First-principles data

Ti6BiSb in F4132
functional: GGA-PBE
density: 7.00 g cm⁻³
signed distance to the hull of all other phases (positive above): -15 meV per atom
E_coh per atom: 4.88 eV/atom
DOS at EF: 1.64 per eV per atom